Computed values

compound; symmetry; system; method; μ(Bi) at the transition state [μB]; defect relaxation volume in the saddle-point configuration [Å3]; shortest Bi-Hf interatomic distance at the saddle point [Å]
hafnium; P63/mmc; bismuth diffusing by the vacancy mechanism, replacing hafnium, with a hafnium-site vacancy as its partner; DFT-r2SCAN; 0; -2.9; 2.93